Calculated properties

formula & symmetry & system & theory & remark & result \\
\hline
GeO2 film on the Ge(001) substrate & - & interstitial H (charge -1; 5.0 Å into the Ge from the interface; nearest its centre are H at 0.0 Å, Ge at 1.6 Å and Ge at 2.5 Å) in a stack & PBEsol on HSE06 geometries & atoms' shifts narrowly missed their lab check; one small model of the interface & initial-state contribution to the defect-induced Ge 2p binding-energy shift of an atom 1.6 Å from the defect's center -0.52 eV; defect-induced ΔE_B(Ge 2p) (initial state, averaged over 2 atoms 2.5 Å from the defect center) -0.25 eV; initial-state contribution to the defect-induced Ge 2p binding-energy shift of an atom 2.6 Å from the defect's center -0.24 eV; defect-induced ΔE_B(Ge 2p) (initial state, averaged over 2 atoms 2.8 Å from the defect center) -0.26 eV; defect-induced initial-state Ge 2p binding-energy shift for one atom 2.9 Å from the defect center (lower-valued of 2 site types at that distance) -0.26 eV; defect-induced Ge 2p XPS binding energy shift in the initial-state approximation, averaged over the 3 atoms forming the higher-valued of 2 sets located 2.9 Å from the center of the defect -0.17 eV \\
reaction RuO(cymene)* → RuO* + cymene* on Ru(10-15) & - & cymene: p-cymene & harmonic transition-state theory on RPBE//rev-vdW-DF2 & a bond is so stretched that an adsorbate may be little more than its pieces & log10(k_f/s⁻¹) at 200 °C 12.0; log10(k_f/s⁻¹) at 300 °C 12.1; log10(k_f/s⁻¹) at 400 °C 12.2 \\
zinc-blende GaAs & F-43m & vacancy of Ga next to interstitial H, net spin 1 μB at charge -1 and 0 μB at charge -2 & DD-r2SCAN + one-dimensional multiphonon theory with HSE06 coupling & from an extrapolated curve; other routes probably dominate; such values missed their lab check badly, and real capture can be far faster & hole-capture cross section of the -2 charge state at 300 K, direct multiphonon process 4.4e-18 cm² \\
gaseous WH2F & - & name: fluorodihydridotungsten & G0W0@ωB97X-D3(BJ)//ωB97X-D3(BJ) & not checked against measurements & binding energy of occupied level 1, counted from the highest, with levels of like energy grouped 8.6 eV; binding energy of occupied level 2, counted from the highest, with levels of like energy grouped 9.1 eV; binding energy of occupied level 3, counted from the highest, with levels of like energy grouped 9.3 eV; binding energy of occupied level 4, counted from the highest, with levels of like energy grouped 11.5 eV; binding energy of occupied level 5, counted from the highest, with levels of like energy grouped 11.9 eV; binding energy of occupied level 6, counted from the highest, with levels of like energy grouped 12.3 eV \\
fluorinated wurtzite ZnO(10-10) with 11.9 F per nm² & - & F atom (in F6W; bonded to W; one of 2 alike) of reacted WF6 (split into F5W (on O and Zn) and F (on Zn)), areal coverage of 0.75 per square nanometer & r2SCAN ΔSCF on r2SCAN+rVV10 geometries & not checked against measurements; the surface is metastable, as it has a lower form; other products may be lower; less sure, as electrons probably drifted into a level that the hole pulls down & F 1s XPS chemical shift referenced to the F atom bonded to W in the free WF6 molecule -1.31 eV; screening contribution to the F 1s binding energy shift with respect to F bound to W in gaseous WF6 -1.23 eV \\
α-cristobalite SiO2(101) with 4.9 single silanols per nm² & - & band of the O-H stretch of weakly hydrogen-bonded OH bonded to Si (the lower in wavenumber of 2 such; one mode per cell) at the reacting site before the step O-H* + InMe3 → O-InMe2* + CH4, 1.6 nm² cell & rev-vdW-DF2 & such values missed their lab check in r2SCAN+rVV10 & band position (harmonic approximation) 3540 1/cm \\
bare monoclinic HfO2(-111) & - & C atom (in C2H6ClSi; bonded to 3 H and Si; one of 2 alike) of reacted SiMe2Cl2 (split into C2H6ClSi (on Hf and O) and Cl (on Hf)), coverage 0.76 per nm² & r2SCAN on r2SCAN+rVV10 geometries & other products may be lower & Bader charge on C in the ground state -0.79 e; final-state Bader charge of C, including the core-hole charge -1.44 e; screening electrons gained by the adsorbate with the core hole (Bader count, which overstates charge transfer) 0.13; max–min spread in initial-state C 1s chemical shifts among like atoms 0.11 eV \\
defect complex V_O + 2 F near the heterointerface of an amorphous La2O3 film on amorphous HfO2 & - & 0.5 Å into the a-HfO2 from interface 1 & DFT-HSE06 & one site in one model; a lower structure may be missing; includes a wider rearrangement of the stack; not checked against measurements & F binding energy, positive when bound, referenced to 2 separate F_i 5.8 Å into a-HfO2, E_F at mid-gap of a-La2O3 3.64 eV \\
β-Si3N4(0001) with surface group densities of 6.0 nm⁻² for NH2 and 6.0 nm⁻² for NH & - & etch step (*N)2(*NH)SiCl + HCl(g) → (*N)(*NH)SiCl2 + *NH (HCl breaking the Si-N back bond (to *N)), 1.50 nm² supercell & HSE06-D3(BJ)//r2SCAN+rVV10 & r2SCAN+rVV10 missed its lab check on barriers; a higher saddle may lie on the way; a proton is already shared or passed in the adsorbed state; the saddle covers only part of the step & barrier height ΔE‡ above the adsorbed pre-reaction complex 3.16 eV \\
step Si3H8* + Br* → SiH3SiH2SiH2* + HBr* on Si-terminated NbSi2(10-12) at a pre-existing Br coverage of 6.5 per nm² & - & 1.53 nm² surface supercell & optB88-vdW//rev-vdW-DF2 & not checked against measurements; the surface itself rearranges; an adsorbed state may be short-lived & reaction energy E_rxn, non-interacting separate adsorbates 0.65 eV \\
OsSi & #221 & free-standing (110) slab, 1.25 nm thick,, 6-monolayer film, J ∥ [001], 300 K & PBEsol on rescaled r2SCAN geometries & not checked against measurements & ballistic Landauer conductance per unit width at μ − E_F = -0.2 eV 11.3 G₀/nm; ballistic Landauer conductance per unit width at μ − E_F = -0.1 eV 11.2 G₀/nm; ballistic Landauer conductance per unit width at μ − E_F = +0.1 eV 10.7 G₀/nm; ballistic Landauer conductance per unit width at μ − E_F = +0.2 eV 10.0 G₀/nm \\
gallium zinc oxide (amorphous, 1 Ga per 5 Zn) & - & O atom (neighbours Zn at 1.91 Å (which has 4 O), Zn at 1.95 Å (4 O), Zn at 1.99 Å (4 O), Zn at 2.05 Å (4 O)), non-defective cell, melt-quench realization 7, spectrum broadened by 1 eV, photon energies calibrated using the experimental ZnO peak & r2SCAN with half a core hole & such values missed their lab check; a learned potential made the glass & O K-edge absorption threshold (taken at a cross-section of 0.25 Mb) 532.16 eV; center of gravity of the O K-edge absorption from 528 to 548 eV 538.86 eV; location of the 1st of 2 maxima in the O K-edge absorption cross-section 536.4 eV; energy of the 2nd of 2 peaks in the O K-edge XANES 545.4 eV \\
m-O2Zr & - & vacancy-titanium pair (VO–TiZr), charge -1, spin 1/2, on the O site with 3 Zr at a mean 2.09 Å, about C1 symmetry, nucleus: Zr with 6 O at 2.04 to 2.29 Å, 3.36 Å from the atom with the most spin & r2SCAN on HSE06 geometries & hardly checked against measurements for such a metal; the isotropic part lacks core polarization; in a test radical the isotropic part was over 25% off the all-electron value & Zr-91 spin-dipolar hyperfine constant A_dip (A∥ = A_iso + 2A_dip) -2.39 MHz \\
amorphous In-Ga oxide (In:Ga = 1:2) & - & O atom (bonded to 1 In and 2 Ga; 3.76 Å from the defect) at an O vacancy (charge 0; the missing O was bonded to 2 In and 1 Ga; nearest metals Ga at 1.6 Å, In at 1.7 Å, In at 2.7 Å, In at 2.9 Å and Ga at 3.4 Å) & DFT-r2SCAN & such values missed their lab check; a learned potential made the glass & C_Q(¹⁷O) 5.30 MHz; quadrupole asymmetry parameter η 0.42 \\
clean Mo(110) & - & band of the skeletal bend at CH bonded to two C and three Mo (the 2nd highest in wavenumber of 5 such; 2 modes per cell) at the reacting site after the step Pt(MeCp)Me3 → Pt(MeCp)Me2* + Me*, 1.1 nm² supercell & rev-vdW-DF2 & not checked against measurements; other bonds also changed, which the equation doesn't show; the product may have lower forms & absolute IR intensity A per cell (E-field perpendicular to the surface) 2.1 km/mol \\
amorphous In-Ga-Zn oxide (In:Ga:Zn = 2:3:1) & - & O atom (bonded to 2 In, 1 Ga and 1 Zn at 1.85 to 2.26 Å), defect-free, quenched sample 5 & LAK on r2SCAN geometries & such values missed their lab check; a learned potential made the glass & C_Q(¹⁷O) 3.34 MHz \\
neutral Si–O bond hydrolysis in Si(OSiH3)(OH)2–OSiH3 (SiO2 cluster model) in water & - & 4 additional explicit water molecules, pure water, associative mechanism & LC-ωPBE-D3(BJ)/SMD//B3LYP-D4 & this method missed its lab check & G(reactant complex) − G(separated reactants) at 25 °C 15.6 kJ mol⁻¹; G(TS1) − G(separated reactants) for Si–O formation at 25 °C 64.9 kJ mol⁻¹; Gibbs free energy at 25 °C of adduct intermediate Int1 referenced to the infinitely separated reactants 57.8 kJ mol⁻¹; Gibbs energy ΔG at 25 °C of transition state 2 (2 hydrogen transfers) referenced to infinitely separated reactants 78.7 kJ mol⁻¹; ΔG(IM2) relative to isolated reactants (adduct, T = 25 °C) 79.9 kJ mol⁻¹; Gibbs free energy of the third intermediate (adduct) relative to the separated reactants at 25 °C 75.4 kJ mol⁻¹ \\
*CH3C(O)2CHC(O)O + *O → *CH3C(O)2CC(O)O + *OH on Rh(100) & - & - & RPBE//rev-vdW-DF2 & not checked against measurements & reaction energy E_rxn, non-interacting separate adsorbates -0.08 eV \\
amorphous In-Ga-Zn oxide (In:Ga:Zn = 5:1:6) & - & O atom (neighbours Zn at 1.88 Å (which has 3 O), In at 2.06 Å (4 O), In at 2.12 Å (5 O); 2.43 Å from the defect) at an O vacancy (charge +2; the missing O was bonded to 3 In and 1 Ga; nearest metals In at 2.4 Å, In at 2.5 Å, Ga at 2.6 Å, In at 2.8 Å and Zn at 3.4 Å) & r2SCAN with a full core hole & such values missed their lab check; a learned potential made the glass & O K-edge XANES onset shift (same atom, with defect minus without) -0.13 eV; shift in the center of gravity of the O K-edge absorption relative to the same atom without the defect -0.26 eV \\
clean TiN(100) & - & F atom (bonded to Ti of the surface) of the adsorbed product of the step WF6 → WF5* + F*, areal coverage of 0.86 per square nanometer & RPBE ΔSCF on r2SCAN+rVV10 geometries & its lab check passed, but had no case like this; the program warned about the relaxation's electronic state; the product may have lower forms & F 1s binding energy (referenced to the Fermi level, calibrated to one measured line) 683.86 eV \\
reaction Hf(cyclo[CCHCHCHCH])Cp(NH)* → Hf(cyclo[CCHCHCHCH])(Cp)* + NH* on Hf/N-terminated HfN(100) & - & - & rev-vdW-DF2 & - & Hf-N bond length in the transition state (breaking bond) 3.29 Å; magnitude of the imaginary vibrational wavenumber at the saddle point, slab kept rigid 110 1/cm; net Bader charge of the adsorbate at the transition state -1.34 e; ZPE difference between transition state and initial state 0.03 eV \\
gaseous CH2BrI & - & name: bromoiodomethane & G0W0@ωB97X-D3(BJ)//ωB97X-D3(BJ) & - & binding energy of occupied level 1, counted from the highest, with levels of like energy grouped 9.9 eV; binding energy of occupied level 2, counted from the highest, with levels of like energy grouped 10.8 eV; binding energy of occupied level 3, counted from the highest, with levels of like energy grouped 13.4 eV; binding energy of occupied level 4, counted from the highest, with levels of like energy grouped 14.5 eV; binding energy of occupied level 5, counted from the highest, with levels of like energy grouped 16.3 eV \\
amorphous In-Ga-Zn-O (In:Ga:Zn = 2:1:3) & - & Zn atom (bonded to 4 O; 2.84 Å from the defect) at interstitial H (charge -1; as H on metal; nearest metals Zn at 1.7 Å, In at 1.8 Å, Zn at 2.7 Å, Zn at 2.8 Å and Zn at 3.0 Å) & DFT-r2SCAN & such values missed their lab check; a learned potential made the glass; usually not the lowest form at this charge; includes a lasting rearrangement of the glass & ⁶⁷Zn NQCC (C_Q) 24.3 MHz; quadrupole asymmetry parameter η 0.51 \\
indium gallium oxide (amorphous, 1 In per 1 Ga) & - & O atom (of those within 4 Å) whose 1s level changes most at an O vacancy holding one H (charge +1) & DFT-r2SCAN & such values missed their lab check; a learned potential made the glass; some sites aren't minima in HSE06; some sites include a lasting rearrangement of the glass & average absolute ¹⁷O quadrupole coupling constant C_Q for the 4 sites where O is bonded to 2 In and 2 Ga 2.61 MHz; average absolute ¹⁷O quadrupole coupling constant C_Q for the 3 sites where O is bonded to 3 In and 1 Ga 2.58 MHz; ¹⁷O NQCC magnitude abs(C_Q), averaged over the 4 sites where it is bonded to 4 In 2.27 MHz; average absolute ¹⁷O quadrupole coupling constant C_Q for the 3 sites where O is bonded to 1 In and 2 Ga 4.52 MHz \\